Mg3Zr2 (R-3m), Cd substituting for Mg (next to 9 Mg and 3 Zr), 16.7% Cd; HSE06; density of states within about 0.4 eV of the Fermi level 0.493 states/eV per atom
scheelite-type CaMoO4 (I41/a), Cr substituting for Ca, 1 in 4; r²SCAN+rVV10; substitution energy 4.9 eV
hexagonal SrO(101̄1) (P6₃/mmc), 9.0 Å thin film; PBEsol; surface energy 1.0 J/m²
orthorhombic Pd₃Au₄(010) (Immm), 3.9 Å thin film; MACE-MPA-0 (machine-learned potential); surface energy 1.2 J/m²
cubic CaMgScIn (F4̄3m), Zr-for-Sc substitution, site fraction 1/8; SOGGA (remark: doubtful: it includes the strain energy of another functional's geometry); substitution energy 0.8 eV
monoclinic Au₄In₃Sn₃Sb₂ (Cm), neutral vacancy on the Au sublattice (next to 5 In and 3 Sb), simulation box of 36 atoms; r2SCAN; density of states within about 0.4 eV of the Fermi level 0.400 states/eV per atom
NaLi2TeF (P4/mmm); WC; volume 17 Å³ per atom
tetragonal CaMgPt₂Al (I4̄m2); LDA (remark: doubtful: it includes the strain energy of another functional's geometry); formation energy -0.9 eV per atom